Simulation summary

Q: What does r2SCAN meta-GGA give for Y6Pt13Al4 in Im-3m?
A: The net spin moment is 0.00 Bohr magnetons per atom.

Task: estimate the r2SCAN+rVV10 result for K2HgS2 in Pbcm.
Answer: net spin moment 0.00 Bohr magnetons per atom

Task: estimate the r2SCAN+U result for Ag2WTcO6 in P21/c.
Answer: net spin moment 0.00 Bohr magnetons per atom

Task: estimate the r2SCAN+D4 result for SbCH2Cl3 in P21/m.
Answer: net spin moment 0.00 Bohr magnetons per atom

Q: What does DFT (PBE) give for NaMnFeF8 in Imm2?
A: The net spin moment is 0.18 Bohr magnetons per atom.

Task: estimate the r2SCAN meta-GGA result for Tl4PtS2Cl2 in Pbam.
Answer: net spin moment 0.00 Bohr magnetons per atom

Task: estimate the r2SCAN+rVV10 result for CsAgF4 in I4/mcm.
Answer: net spin moment 0.00 Bohr magnetons per atom

Q: What does r2SCAN meta-GGA give for InSbO4 in I41md?
A: The net spin moment is 0.00 Bohr magnetons per atom.